Computed values

compound  space group  functional  result
TiTa2B2  P4/mbm  r²SCAN  unscreened Drude plasma energy 4.65 eV; minimum unscreened plasma energy over polarizations 4.37 eV; energy of the lowest-lying plasmon 22.46 eV; total solar absorptance of an opaque surface 45 %; visible light transmittance of a 10 nm film 21 %; width of the hyperbolic frequency range 0.00 eV
La2Pd3PtIn2  P3m1  r²SCAN  average volume of lanthanum atoms by Bader partitioning 21.6 Å³; average volume of palladium atoms by Bader partitioning 22.0 Å³; average volume of platinum atoms by Bader partitioning 25.5 Å³; average volume of indium atoms by Bader partitioning 20.9 Å³
RaBi2O6  P-31m, #162  r²SCAN  formation energy relative to the convex hull 0.0 meV/atom; cohesive energy of the solid 4.04 eV per atom; mass density 7.52 g cm⁻³; formation energy per atom including spin-orbit coupling -1.369 eV per atom
Na2BaHfF8  P2/m, #10  r²SCAN  electron DOS effective mass 0.72 m_e; effective density of states at the conduction band edge at 300 K 1.5e+19 cm⁻³; CB1–CB2 separation 0.44 eV; mh 2.6 m_e; DOS effective mass m*_DOS (holes) 7.3 m_e; effective density of states at the valence band edge at 300 K 4.9e+20 cm⁻³
Sc2FeAgC  P4/mmm, #123  r²SCAN  E_f -0.38 eV per atom
C26H20B2Br2N4O4  P-1  r2SCAN+rVV10  E_f -0.21 eV per atom
Sn5SbTe4  I4/m, #87  r2SCAN+rVV10  Sn-5s N(EF) per eV per Sn atom 0.15; Sn-5p N(EF) per eV per Sn atom 0.16; Sb-5s N(EF) per eV per Sb atom 0.034; Sb-5p N(EF) per eV per Sb atom 0.67; Te-5s N(EF) per eV per Te atom 0.017; Te-5p N(EF) per eV per Te atom 0.29
Rb4LiCe3Se8  R-3m, #166  r2SCAN+rVV10  lithium electric field gradient (Vzz) 0.02 ×10²¹ V/m²
C11H9N5O6  P-1, #2  r2SCAN+rVV10 shifted to the HSE06 gap  refractive index at 589 nm in a direction 40° from the a axis 1.53; refractive index n for 589 nm light polarised at 43° to the c axis 2.06; principal refractive index at 589 nm (22° from b) 2.21
Y2Pd4InSi3  P-4m2, #115  r²SCAN  dNN(Pd–Si) 2.34 angstrom; dNN(Pd–In) 2.62 angstrom; dNN(Y–Pd) 3.15 angstrom
LaMn2AsN2  P21/m  r²SCAN  bare plasma frequency ωpl 1.08 eV; rms electron group velocity at EF 2.09 ×10⁵ m/s; bulk resistivity × electron mean free path 108 ×10⁻¹⁶ Ω m²; ħω_p,min 0.27 eV; ωp,max 1.81 eV; resistivity scaling figure of merit ρλ for the best axis 41.7 ×10⁻¹⁶ Ω m²
Ca2RuPtSn4  Amm2, #38  r²SCAN  CIELAB lightness L* 75; CIELAB a* -2; b* -3; C* value in CIELAB color space 4